Calculated properties

Formula, Symmetry, System, Theory, Remark, ²⁷Al nuclear quadrupole coupling constant (NQCC) [MHz], N↑ − N↓ in the atom's Voronoi cell [electrons]
AlN, -, "Fe(Al) defect, charge -1, spin 2, about Cs symmetry, nucleus: Al with 4 N at 1.84 to 1.91 Å, 3.09 Å from the atom with the most spin", PBEsol on HSE06 geometries, not a gapped ground state in this method, -4.16, 0.007
θ-Al2O3, C2/m, "N(O)-Hf(Al) pair, charge -1, spin 1/2, on the Al site with 6 O at a mean 1.93 Å and the O site with 4 Al at a mean 1.93 Å, about Cs symmetry, nucleus: Al with 4 O at 1.75 to 1.80 Å, 2.98 Å from the atom with the most spin, mean of 2 alike", r2SCAN on HSE06 geometries, -, -5.27, 0.115